Simulation summary

We ran SevenNet-l3i5 (machine-learned potential) on ordered GaP0.25As0.25Sb0.5 (space group Pmm2, #25) and found that its bulk modulus K is 52 GPa.
We ran r2SCAN on Al2PBi (space group I-42d) and found that its bulk modulus K is 65 GPa.
When HfAuAg2 (space group I4/mmm, #139) is calculated with PET-OMat-S (machine-learned potential), the bulk modulus K is 127 GPa.
We ran HSE06+D3(BJ) on SbNSe (space group P2_1/c, #14) (remark: doubtful: the cell isn't fully relaxed) and found that its bulk modulus K is 9 GPa.
We ran PBEsol on B2AsSb (space group P-4m2) and found that its bulk modulus K is 120 GPa.
When TaMo3Ni2 (space group Fmm2, #42) is calculated with EAM (force field), the bulk modulus K is 248 GPa.
We ran PBEsol on SrCd5O6 (space group C2/m, #12) and found that its bulk modulus K is 132 GPa.
We ran PET-OMAD-S+D3(BJ) (machine-learned potential) on Sr3S2Te (space group P-3m1, #164) and found that its bulk modulus K is 50 GPa.
We ran r2SCAN on SrC2-II (space group C2/c) and found that its bulk modulus K is 48 GPa.
When Cd2AsI (space group I-42d, #122) is calculated with PBEsol, the bulk modulus K is 33 GPa.
When Hf3ZrCN3 (space group Pmm2, #25) is calculated with PET-OMAD-S (machine-learned potential), the bulk modulus K is 248 GPa.
When B3P2N (space group P3m1, #156) is calculated with PBEsol, the bulk modulus K is 198 GPa.